First-principles data

* CH₃C(CH)N* + O* → CH₃C(C)N* + OH* on Co(0001): harmonic transition-state theory on RPBE//rev-vdW-DF2 base-10 logarithm of the per-site forward rate constant in s⁻¹ at 200 °C and unit coverages 0.9, base-10 logarithm of the per-site forward rate constant in s⁻¹ at 300 °C and unit coverages 3.0, base-10 logarithm of the per-site forward rate constant in s⁻¹ at 400 °C and unit coverages 4.6, base-10 logarithm of the per-site reverse rate constant in s⁻¹ at 300 °C and unit coverages 6.1
* the gas-phase ion-pair formation e⁻ + TaCl2(NH2) → TaCl(NH2)⁺ + Cl⁻ + e⁻: CCSD(T)//ωB97X-D3(BJ) (remark: not checked against measurements; a ground state's spin is unsure) thermochemical threshold Eth(0 K) 8.53 eV
* amorphous InGaZnO4 with 6.9 OH per nm², surface Ga atom (bonded to 5 O; 4.4 Å below the adsorbate-free surface's top heavy atom) beside intact adsorbed MgCp2, coverage 0.86 per nm²: PBEsol ΔSCF on r2SCAN+rVV10 geometries (remark: its lab check passed, but had no case like this; one small patch, and a learned potential made the glass; the surface is metastable, as it has a lower form; partly dissociated, with a bond stretched by over 18%; a bond of the surface opens) XPS chemical shift of Ga 2p3/2 from the substrate component 0.25 eV
* the gas-phase dissociative electron attachment e⁻ + i-C3F7CN → (CF3)2CCN⁻ + F, parent molecule: heptafluoroisobutyronitrile: ωB97M-V//ωB97X-D3(BJ) (remark: not checked against measurements) thermochemical threshold Eth(0 K) 0.52 eV
* the reaction SiH3Br* → SiH3* + Br* on Si-terminated TiSi(210) (axes b < c < a): RPBE//rev-vdW-DF2 (remark: it probably has a faster way to split) ETS − EIS, with the adsorbed reactant as initial state 0.04 eV, transition-state energy referenced to the vapour-phase reactant -0.60 eV
* YPt₂Si₂ (I4/mmm), r²SCAN geometry: GGA-PBEsol ballistic conductance per unit area across the (001) plane 0.734 ×10¹⁵ S/m², ballistic conductance per unit area across the (100) plane 0.625 ×10¹⁵ S/m², ballistic conductance per unit area across the (110) plane 0.613 ×10¹⁵ S/m², ballistic conductance per unit area across the (101) plane 0.661 ×10¹⁵ S/m², ballistic conductance per unit area across the (111) plane 0.633 ×10¹⁵ S/m²
* the gas-phase reaction SiEt4 + NH3 → SiEt3(NH2) + C2H6: r2SCAN-D4//PBE0-D3(BJ) heat of reaction at 298 K (ΔH, negative if exothermic) -60.2 kJ/mol
* gaseous TiH2Cl2, name: dichlorodihydridotitanium: B2GP-PLYP-D3(BJ)//ωB97X-D3(BJ) (remark: not checked against measurements) IE_v 11.54 eV, adiabatic ionization energy (rearranged cation) 7.84 eV, VEA 1.76 eV, adiabatic electron affinity EA_ad 2.19 eV, E(neutral) − E(anion) at the anion's equilibrium geometry 2.48 eV